r2SCAN meta-GGA predicts that TiNiRhPt (Pmmm, #47) has a log-log slope of magnetic moment versus volume of 1.66 and a bulk modulus −V(∂P/∂V) of 238 GPa. r2SCAN meta-GGA gives NiIr3 (I4/mmm, #139) a log-log slope of magnetic moment versus volume of 3.30 and a bulk modulus −V(∂P/∂V) of 328 GPa. r²SCAN+rVV10 gives La7GeP5 (Cmcm) a log-log slope of magnetic moment versus volume of 1.25 and a bulk modulus −V(∂P/∂V) of 66.4 GPa. r2SCAN meta-GGA gives Ni4PdPt (Pmmm, #47) a log-log slope of magnetic moment versus volume of 0.67 and a bulk modulus −V(∂P/∂V) of 209 GPa. r²SCAN+rVV10 gives Ta3VMoSe10 (R3m) a log-log slope of magnetic moment versus volume of 1.18 and a bulk modulus −V(∂P/∂V) of 35.8 GPa. r2SCAN meta-GGA predicts that NdMgNi4H4 (Pmn21) (remark: 4f moments left out) has a log-log slope of magnetic moment versus volume of 2.30 and a bulk modulus −V(∂P/∂V) of 118 GPa. r2SCAN meta-GGA gives CaCoRhGe2 (I-4m2, #119) a log-log slope of magnetic moment versus volume of 14.9 and a bulk modulus −V(∂P/∂V) of 99.7 GPa. r2SCAN meta-GGA predicts that Fe2Rh4ZnGa (P4/mmm) has a log-log slope of magnetic moment versus volume of 0.24 and a bulk modulus −V(∂P/∂V) of 217 GPa. r²SCAN+rVV10 gives Cu2TaSe4 (P-42m) a log-log slope of magnetic moment versus volume of 4.18 and a bulk modulus −V(∂P/∂V) of 20.8 GPa. r2SCAN meta-GGA gives YMnZn11 (C2/m, #12) a log-log slope of magnetic moment versus volume of 0.51 and a bulk modulus −V(∂P/∂V) of 91.9 GPa. r2SCAN meta-GGA predicts that FePt6Zn5 (Immm, #71) has a log-log slope of magnetic moment versus volume of 0.32 and a bulk modulus −V(∂P/∂V) of 199 GPa. r2SCAN meta-GGA gives G-phase Ta6Co16Ge7 a log-log slope of magnetic moment versus volume of 2.33 and a bulk modulus −V(∂P/∂V) of 219 GPa. r2SCAN meta-GGA predicts that Fe2Co (P-3m1, #164) has a log-log slope of magnetic moment versus volume of 0.45 and a bulk modulus −V(∂P/∂V) of 193 GPa. r2SCAN meta-GGA predicts that Sr2Ir2O7 (Imma, #74) has a log-log slope of magnetic moment versus volume of 0.87 and a bulk modulus −V(∂P/∂V) of 162 GPa. r2SCAN meta-GGA predicts that Zr6FeSi2 (P-62m, #189) has a log-log slope of magnetic moment versus volume of 5.94 and a bulk modulus −V(∂P/∂V) of 103 GPa. r2SCAN meta-GGA gives Sr2Rh4BiSb3 (P-4m2, #115) a log-log slope of magnetic moment versus volume of 1.50 and a bulk modulus −V(∂P/∂V) of 98.9 GPa.